DFT results

crystal  space group  system  theory  remark  result
perovskite rubidium calcium hydride  -  silver incorporated on the calcium sublattice (Ag_Ca), 1 in 8  DFT (r2SCAN)  -  length of lattice vector a 4.459 Å; average nearest-neighbor distance at the 6-coordinate dopant site 2.027 Å; change in average atomic volume -3.682 %
Al3Zn3Zr2  Pmmm  titanium incorporated on the zirconium sublattice (Ti_Zr), 1 in 8  HISS  -  electronic density of states near the Fermi level (within about 0.4 eV) 0.236 states/eV per atom
In8AuPd6  R-3  (0001) face, 11.0 Å film  DFT (r2SCAN)  -  average nearest-neighbor distance 2.727 Å; slab thickness between the outermost nuclei 9.204 Å; min. internuclear distance 2.708 Å
Sn5In4  I4/mmm  lead incorporated on the tin sublattice (Pb_Sn) (next to 8 In and 4 Sn), 1 in 15  DFT (r2SCAN)  doubtful  electronic density of states near the Fermi level (within about 0.4 eV) 0.446 states/eV per atom
CdSrAsI  R-3m  -  HSE06+D3  -  calculated lowest direct bandgap 1.446 eV
Au4PdCa5  P4/mmm  (110) face, 5.0 Å film  DFT-PBEsol  -  work function 2.65 eV
layered perovskite distrontium ruthenate  -  yttrium incorporated on the ruthenium sublattice (Y_Ru), 1 in 5  DFT (r2SCAN)  -  energy of substitution -5.42 eV
Ag2SeO4 (silver selenate)  Fddd  lithium incorporated on the silver sublattice (Li_Ag), 1 in 8  DFT (r2SCAN)  -  energy of substitution -3.24 eV
Al5V  P6322  (10-10) face, 12.6 Å film  DFT-PBEsol  -  electronic density of states near the Fermi level (within about 0.2 eV) 0.514 states/eV per atom; spin polarization near E_F -9.20 %; maximum spin magnetic moment on a single atom 2.075 μ_B
Ti5Si4  P41212  hafnium incorporated on the titanium sublattice (Hf_Ti) (14-fold site), 1 in 20  r²SCAN+SOC  doubtful: it includes the strain energy of another functional's geometry  energy of substitution 0.46 eV
Cs5HBr4  Fmmm  sulfur incorporated on the bromine sublattice (S_Br) (site 2 of 2), 1 in 12  DD-r²SCANH  -  maximum spin magnetic moment on a single atom 0.883 μ_B
Al2S3 (aluminum sulfide)  C2/m  (100) face, 7.4 Å film  TM  -  EA 4.42 eV
Mo2Se3Te  P2/m  freestanding sheet, 1 layer  HSE06+D3  -  cleaving energy 0.35 J/m²
Pd5PtSr4P6  Immm  -  optB88-vdW  -  electronic density of states near the Fermi level (within about 0.4 eV) 0.357 states/eV per atom
NiRuSrSi2  I-4m2  -  MACE-MPA-0 (machine-learned potential)  -  G_VRH 50.65 GPa; polycrystalline Young's modulus (Hill) 122.3 GPa; single-crystal elastic constant C11 165.1 GPa; single-crystal elastic constant C12 46.66 GPa; single-crystal elastic constant C13 45.40 GPa; single-crystal elastic constant C33 72.28 GPa
6R-tantalum diselenide  -  ruthenium incorporated on the tantalum sublattice (Ru_Ta) (site 1 of 2), 1 in 8  DFT (LDA)  doubtful: the cells may differ in a second way, such as a distortion that only some of them made, so their differences needn't come from the stated change  electronic density of states near the Fermi level (within about 0.4 eV) 0.440 states/eV per atom